InAl3B2N6 (space group P3m1, no. 156), external pressure of 10 GPa by r2SCAN => average electron effective mass 0.81 m_0
BeMg3S4 (space group P-43m, no. 215) by r2SCAN => V/N 20.3 Å3/atom
Ba2PtNi3 (space group R-3m, no. 166), uniaxially strained by +2% along [0001] by HSE06 => V/N 18.8 Å3/atom
Cr2PdTe6 (space group P-31m) by PBEsol+DMFT => largest long-lived d-shell local moment in the paramagnetic state 3.058 μ_B, maximum equal-time d-shell moment 3.330 μ_B
TiMoCo8Al2 (space group P3m1, no. 156) by PBEsol => density 8.018 g/cm3, ⟨dNN⟩ 2.399 angstrom, a-axis length 4.622 angstrom, length of lattice vector c 7.493 angstrom, average distance from the Ti site to its 16 nearest neighbors 2.744 angstrom
AlGaN2 (space group P3m1, no. 156), uniaxially strained by -1.2% along [0001] by PBEsol => a-axis length 3.154 angstrom, length of lattice vector c 5.035 angstrom, density 4.775 g/cm3, ⟨dNN⟩ 1.903 angstrom, d_min(N–first shell) 1.889 angstrom, longest N bond length in the first coordination shell 1.950 angstrom
Sn3Zr2SSe9 (space group P3m1, no. 156), uniaxially strained by -1.5% along [11-20] by rev-vdW-DF2 => V/N 25.3 Å3/atom
Mo2Re2S7Se (space group P3m1, no. 156), external pressure of 1.5 GPa by rVV10 => V/N 18.3 Å3/atom
Ag5Cu2Au (space group P1, no. 1) by EAM (force field) => bulk modulus B0 116 GPa
Sc6TeO12 (space group R-3, no. 148) by WC => theoretical min. direct gap 3.792 eV
Na2ThSb2 (space group P-3m1, no. 164), strained +2.25% in shear between [1-100] and [11-20] by SevenNet-0 (machine-learned potential) => E_strained − E_unstrained 0.645 meV/atom, shear stress τ 0.287 GPa
Pb4CdS4Se (space group R3m, no. 160), at the lattice parameters of Pb4GeS4Se by PBEsol => hole effective mass (harmonic mean over directions) 0.193 m_0
GaAlP2 (space group P-4m2, no. 115), external pressure of 2 GPa by r2SCAN => V/N 19.9 Å3/atom
AgAlClBr3 (space group P1, no. 1) by PET-MAD-S 1.6 (machine-learned potential) => formation energy per atom -1.23 eV/atom
TaCr2CN2 (space group P3m1, no. 156) by PET-OMat-S (machine-learned potential) => bulk modulus B0 319 GPa
Sc4Sb2PTe (space group P4/mmm, no. 123) by PET-OMAD-S (machine-learned potential) => lowest optical-branch frequency at the BZ center (negative for an imaginary mode) 47.40 cm⁻¹
InGa3PSb3 (space group Amm2), -3% biaxial strain in the (100) plane by PBEsol => R at 589 nm 43.53 %, optical constant n at 589 nm 4.275, optical constant n at 193 nm 0.811, extinction coefficient κ (λ = 193 nm) 2.358
HoCsSe2 (space group R-3m, no. 166) by PET-OMat-S (machine-learned potential) => elastic tensor component C44 21.37 GPa, νH 0.243, speed of sound (longitudinal, polycrystalline) 3.319 km/s, isotropic aggregate VS 1.935 km/s, Debye temperature (elastic) 199.7 K
Au2Ga2S3Se (space group R3m, no. 160) by r2SCAN+D3(BJ) => formation energy per atom -0.21 eV/atom
zirconium disulphide (ZrS2) (space group P63mc, no. 186), at the lattice parameters of ZrSe2 by HSE06+D3(BJ) => theoretical electronic band gap 1.98 eV [experiment: ZrS2 (P-3m1): band gap 1.68 eV (n-type)]
Ba2CoAuN2 (space group Pmmm, no. 47) by MACE-MPA-0 (machine-learned potential) => bulk modulus B0 58 GPa
titanium disulphide (TiS2) (space group P63mc, no. 186) by HSE12s => theoretical electronic band gap 0.81 eV [experiment: TiS2 (1T, P-3m1): band gap 0.17 eV]
W4S3Se5 (space group Pm, no. 6), under biaxial strain of +1.6% in the (001) plane by r2SCAN+D3(BJ) => theoretical electronic band gap 0.83 eV
Na4UO5 (space group I4/m, no. 87), ε = +2.25% along [001], all other strain components zero by r2SCAN0 => theoretical electronic band gap 5.06 eV